Calculated properties

Compound  System  Theory  Remark  Mean polar displacement of Mg along a [Å]  Mean polar displacement of Mg along b [Å]  Mean polar displacement of Mg along c [Å]  Ionic polarization from formal charges [μC/cm²]
16-formula-unit rock-salt MgO supercell with 1 Li_Mg and 1 F_O  stress-free I4mm structure, most stable ordering found, pseudocubic frame with a ≤ b ≤ c  r2SCAN+rVV10  not checked against measurements; includes local shifts around the defects  0.006  0.000  0.000  0.6